Computed values

Within r2SCAN+rVV10, neutral Al on the Se site (site 3 of 8) in InGa2AlSe4 (P3m1) (48-atom cell, from the pure elements) (remark: doubtful: it includes the strain energy of another functional's geometry) is found to have a ΔE_f of 3.67 eV.
An ultrathin sheet of Zr2Sn2S7Se (Pm) (2 layers) was studied in PET-MAD-S 1.6+D3(BJ) (machine-learned potential), where its energy of cleavage equals 0.34 J/m2.